Computed values

Compound  Space group  Method  Heat of formation [eV atom⁻¹]
SrLa2Zn3Ag3  P-62m  r²SCAN  -0.31